Q: What does r²SCAN+rVV10 give for t-Hf0.5Zr0.5O2:Ho (P42/nmc) with 18.8% Ho on the cation sublattice and 4.69% charge-compensating V_O on the O sublattice (stress-free, one quasi-random Hf13Zr13Ho6O61 cell) (remark: the tetragonal cell is distorted, and is tetragonal only on average; nearer to cubic than to tetragonal)?
A: The density is 8.403 g/cm³ and the ω_eff of the polar phonons is 255 cm⁻¹.

Q: What does r²SCAN+rVV10 give for monoclinic (P21/c) Hf0.5Zr0.5O2 with Mg on 6.25% of the cation sites and compensating vacancies on 3.12% of the O sites (clamped to the polar phase's (001) plane at +2% biaxial strain, in its own lowest orientation, one quasi-random Hf15Zr15Mg2O62 cell) (remark: not checked against measurements)?
A: The ΔE vs. polar Pca21 film is -72.7 meV per formula unit.

Q: What does HISS give for an arsenic vacancy with H added, close to the interface between Al2O3 and Ga-terminated GaAs(001) (1.7 Å into the GaAs from interface 1, the upper cation-terminated (001) face of GaAs against Al2O3) (remark: one site in one model; includes a wider rearrangement of the stack; not checked against measurements)?
A: The energy released on binding a free H atom, with the defect in charge state -1 both before and after is 1.87 eV.

Q: What does DFT (r2SCAN) give for an In atom (bonded to 5 O; 3.44 Å from the defect) at an O vacancy with one H 2.1 Å away (charge -1; as H on metal; the missing O was bonded to 2 In and 2 Zn; the metals nearest to the vacant site are In at 1.4 Å, Zn at 2.2 Å, Zn at 2.6 Å, Zn at 2.7 Å and In at 2.7 Å) in amorphous InGaZnO_x (In/Ga/Zn molar ratio 5/1/6) (remark: not checked against measurements; a learned potential made the glass; the structure isn't a minimum in HSE06; it may ionize in a larger cell; metals trap two of the electrons, and in HSE06 such forms are almost never as stable as charge +1; without the cell's charged background, about 0.2 eV higher per unit of positive charge; with the core hole its sign may differ)?
A: The initial-state contribution to the In 1s binding energy shift from the average over In atoms in the defect-free film is 0.02 eV and the ΔEB(In 1s, initial state) with respect to the same site in the defect-free cell is 0.13 eV.

Task: estimate the rev-vdW-DF2//r²SCAN+rVV10 result for SiH2Cl2 on fluorine-treated MgO(111), bridging F density 13.1 nm⁻² (coverage 1.09 per nm², intact) (remark: not checked against measurements).
Answer: adsorption energy E_ads (negative = exothermic) -0.24 eV

Task: estimate the DFT (r2SCAN) result for RuSi (Pm-3m) (in tension along [210], other stresses relaxed).
Answer: transverse strain along [001] at 1% tensile strain -0.1 %, transverse strain along [001] at 2.5% tensile strain -0.3 % and transverse strain along [001] at 5% tensile strain -0.5 %

Task: estimate the ωB97M-V/SMD//B3LYP-D4 result for the aqueous cleavage of the Si-O bond of Si(OH)3-OAs(OH)2 (a cluster model of arsenic-doped oxide) by HF2⁻ with NH4⁺ (3 further explicit waters, etchant at 1 mol/L, its parts already together, associative path) (remark: this method missed its lab check).
Answer: electronic energy change on forming the reactant complex from the isolated reactants -54.0 kJ mol⁻¹, ΔE_elec of TS1 (Si-F formation) vs. separated reactants -33.0 kJ mol⁻¹, electronic energy of INT1 (adduct) relative to the isolated reactants -49.6 kJ mol⁻¹, relative electronic energy of TS2 (H transfer, separated reactants as zero) -39.5 kJ mol⁻¹, electronic energy of the second intermediate (adduct) relative to the isolated reactants -48.3 kJ mol⁻¹ and electronic energy change from the separated reactants to transition state 3 (Si-O bond dissociation) -50.2 kJ mol⁻¹

Q: What does DD-PBE0 on HSE06 geometries give for As on N's site next to Mn on Ga's site in wurtzite GaN (P63mc) (charge 0, spin 2, about C3v symmetry, nucleus: Ga with 4 N at 1.92 to 1.96 Å, 3.26 Å from the atom with the most spin, mean of 6 alike)?
A: The ⁶⁹Ga quadrupolar coupling constant CQ is -8.48 MHz and the net unpaired spin inside the atomic Voronoi polyhedron is 0.010 electrons.

Q: What does HSE06 ΔSCF on r²SCAN+rVV10 geometries give for a C atom (bonded to H and 2 C) of intact adsorbed acetylacetone (enol) on aminated monoclinic HfO2(001), with 3.8 bridging NH2 and 3.8 bridging OH per nm² (coverage 0.95 per nm²) (remark: its lab check passed, but had no case like this; the surface is metastable, as it has a lower form; at best metastable, as a reacted form is lower)?
A: The C 1s core-level binding energy (CLBE, from the surface's pre-adsorption vacuum level, aligned to one measured peak) is 289.95 eV.

Task: estimate the r²SCAN+rVV10 result for a ferroelectric o-phase (Pca21) Hf0.5Zr0.5O2 (001) layer between two grounded W (110) contacts (8 cation planes thick, ordered alloy, bcc W strained to fit the film, abrupt single-domain model, polarization counted from cubic fluorite, with V in place of all the outermost cations and 1/2 O added for each outermost cation at its top interface, polarized toward the top interface, at the interface that the polarization points away from) (remark: not checked against measurements).
Answer: interface distance d from the film's terminal cations to the electrode's first atomic layer 2.81 Å, buckling of the first electrode layer 0.23 Å, areal Bader charge density of the nearer half of the electrode 3.37 e/nm², average Bader charge per O atom in the film's outermost O layer -1.25 e and maximum protrusion of film oxygen beyond the film's outermost cations 1.50 Å

Q: What does LAK with a full core hole on r²SCAN geometries give for an O atom (neighbours Ga at 1.80 Å (which has 4 O), Ga at 1.88 Å (4 O), In at 2.13 Å (5 O); 1.42 Å from the defect) at an O vacancy (charge +2; the missing O was bonded to 1 In and 2 Ga; nearest metals Ga at 1.7 Å, Ga at 1.9 Å, In at 2.2 Å, In at 3.2 Å and Ga at 3.5 Å) in indium gallium oxide (amorphous, 1 In per 2 Ga) (remark: such values missed their lab check; a learned potential made the glass)?
A: The E_onset(with defect) − E_onset(without defect) for the same atom's O K-edge absorption is 0.35 eV and the defect-induced shift of the same atom's O K-edge absorption centroid is -0.24 eV.

Q: What does r²SCAN ΔSCF on r²SCAN+rVV10 geometries give for an N atom (in Cl5H5HfN3Si2; bonded to H, Si and Hf) of the adsorbed product of the step Hf-N-H* + Si2Cl6 → Hf-N-Si(SiCl3)Cl2* + HCl (earlier: HfCl4 binds at N-H and loses Cl as HCl, then NH3 replaces the grafted group's Cl with NH2, releasing HCl (three times); SiCl3 = trichlorosilyl) on (0001) surface of β-Si3N4 with NH2 and NH coverages of 6.0 and 6.0 nm⁻² (coverage 0.67 per nm²) (remark: not checked against measurements; the product may have lower forms)?
A: The N 1s CLS relative to N coordinated to 3 H in an isolated NH3 molecule is -5.36 eV, the initial-state contribution to the N 1s core-level shift relative to N bonded to 3 H in gas-phase NH3 is -2.12 eV and the screening term in ΔEB(N 1s) relative to N bound to 3 H in NH3(g) is -3.24 eV.